1. Sc3AlO6 [Cm]: DFT-LDA calculated Eg (direct) 3.667 eV
2. lithium tungsten oxide [Fd-3m], -1.2% biaxial strain in the (001) plane: optB88-vdW calculated Eg (direct) 4.466 eV
3. HfSiC2 [P3m1]: GGA-PBEsol calculated Eg (direct) 1.135 eV
4. YGa2AlP4 [Cm], at 1.5 GPa: HSE06@PBE calculated Eg (direct) 2.017 eV
5. K6ZnTe4 [P6_3mc], -1% biaxial strain in the (0001) plane: HSE06@PBE calculated Eg (direct) 2.358 eV
6. ZnSn3O4 [Pmm2]: PBE+D3 calculated Eg (direct) 1.817 eV
7. Ca3ZnF8 [Cmmm]: HSE06@PBE calculated Eg (direct) 7.376 eV
8. K2LuCuI6 [Fm-3m]: vdW-DF2 calculated Eg (direct) 2.086 eV